Simulation summary

Compound, Case, Method, Remark, Morse-corrected vibrational frequency [1/cm]
amorphous SiO2 with a surface OH density of 4.1 nm⁻², "band of the O-H stretch of hydrogen-bonded OH bonded to Si (the higher in wavenumber of 2 such; one mode per cell) at the reacting site after the step O-H* + O-Ru(C5H5)* → (O)2Ru* + CpH (earlier: RuCp2 binds at O-H and loses Cp as CpH), cell covering 1.5 square nanometres", r2SCAN+rVV10, "such values missed their lab check in r2SCAN+rVV10; one small patch, and a learned potential made the glass; the product may have lower forms; rough for a hydrogen-bonded group", 3498